Simulation summary

Task: estimate the PBE+U result for Ba2Ni3AgO6 in Fmmm.
Answer: formation enthalpy -1.52 eV/atom